{"compound": "Ba3PdSi5", "space_group": "P-62m, No. 189", "system": "spin-orbit: if heavy", "method": "phonons alone in r²SCAN, at 300 K", "electron-phonon resistivity ρe-ph at room temperature [μΩ-cm]": 146.34, "electron mean free path λ at room temperature (r2SCAN, with any SOC correction) [nm]": 3.8}
{"compound": "Ag4Br", "space_group": "Cmcm, No. 63", "method": "rev-vdW-DF2", "E_f [eV per atom]": -0.08}
{"compound": "Ir3Ge2Te", "space_group": "P21/c", "method": "LDA", "mean atomic volume [Å^3/atom]": 16.6}
{"compound": "MnFeRu2Ga2(0001) surface", "space_group": "P-3m1, No. 164", "method": "r2SCAN", "surface energy γ [J/m²]": 1.77}
{"compound": "RaSnO3", "space_group": "Pm-3m, No. 221", "method": "HSE06", "net magnetization [μB per atom]": 0.00}
{"compound": "MgRhIn2(311) surface", "space_group": "Fm-3m, No. 225", "system": "different surface termination", "method": "r2SCAN", "remark": "perhaps lowered by a distortion", "surface energy γ [J/m²]": 0.56}
{"compound": "CoCu6Ga3", "space_group": "P4/mmm, No. 123", "method": "r2SCAN", "G [GPa]": 39, "Young's modulus [GPa]": 108}
{"compound": "Pb3AuSbS5", "space_group": "Cm, No. 8", "method": "rev-vdW-DF2", "net magnetization [μB per atom]": 0.00}
{"compound": "Li4RhAu6Si6", "space_group": "Im-3m", "method": "r2SCAN", "mean atomic volume [Å^3/atom]": 15.5}
{"compound": "ordered Ba0.5Ca0.5Ag2(0001) surface", "space_group": "P6/mmm, No. 191", "method": "r2SCAN", "work function [eV]": 1.95}
{"compound": "NaTa3N5(043) surface", "space_group": "Cmcm, No. 63", "method": "r2SCAN", "surface energy γ [J/m²]": 1.17}
{"compound": "Mg5Al6O14", "space_group": "Pmma, No. 51", "method": "r2SCAN", "G [GPa]": 121, "Young's modulus [GPa]": 298}
{"compound": "Ca2Hf2N3", "space_group": "R-3m, No. 166", "system": "spin-orbit: if heavy", "method": "the Boltzmann equation for a metal (on r²SCAN's electron-phonon coupling, with PBEsol's spin-orbit correction)", "phonon contribution to the electrical resistivity at room temperature at the r2SCAN level, with any spin-orbit coupling (SOC) correction included [μΩ-cm]": 18.17, "electrical resistivity due to phonon scattering at room temperature along the least resistive direction [μΩ-cm]": 12.42, "resistivity anisotropy ρ_max/ρ_min": 19.85, "electron mean free path λ at room temperature (r2SCAN, with any SOC correction) [nm]": 12.9, "Drude relaxation time at room temperature (r2SCAN, with any spin-orbit correction) [fs]": 14.1, "r2SCAN square-wire resistivity ρ (w = 8 nm, T = 300 K, any SOC correction included) [μΩ-cm]": 24.0}
{"compound": "ZrCr2(103) surface", "space_group": "I4_1/amd, No. 141", "method": "r2SCAN", "work function [eV]": 3.75}
{"compound": "ordered SnSb0.5As1.5", "space_group": "Imm2, No. 44", "method": "r²SCAN+rVV10", "G [GPa]": 29, "Young's modulus [GPa]": 75}
{"compound": "delafossite CuAlO2", "space_group": "R-3m", "method": "HSE06", "computed band gap [eV]": 3.48}
{"compound": "LiBa2InTe3", "space_group": "P3m1, No. 156", "method": "r²SCAN+rVV10", "E_f [eV per atom]": -1.43}
{"compound": "Sc5Ta2B12(001) surface", "space_group": "P2/m, No. 10", "method": "r2SCAN", "surface energy γ [J/m²]": 1.25}
{"compound": "NiHf2S4", "space_group": "Fd-3m", "method": "r2SCAN", "theoretical density [g cm⁻³]": 6.79, "energy above the convex hull of competing phases [meV/atom]": 74, "density of states at the Fermi level [per eV per atom]": 0.21}
{"compound": "TaSiAs", "space_group": "P4/nmm, No. 129", "method": "r²SCAN+rVV10", "net magnetization [μB per atom]": 0.00}
{"compound": "Ca3PbSe4", "space_group": "Pm-3m, No. 221", "method": "r²SCAN+rVV10", "computed band gap [eV]": 1.32}
{"compound": "In2Ga2GeSiAs4", "space_group": "Imm2, No. 44", "method": "HSE06", "computed smallest direct gap [eV]": 0.93}
{"compound": "ordered Sn0.5Ge0.5Se", "space_group": "R3m, No. 160", "method": "HSE06+D3", "computed smallest direct gap [eV]": 1.11, "theoretical density [g cm⁻³]": 5.88, "energy above the convex hull of competing phases [meV/atom]": 57}
{"compound": "SrCu2SiTe4", "space_group": "I-42m, No. 121", "system": "temperature: 600, bands: hse06, carriers: electrons, doping: 19", "method": "strained cells' stresses (r²SCAN)", "longitudinal elastic stiffness given to AMSET [GPa]": 44}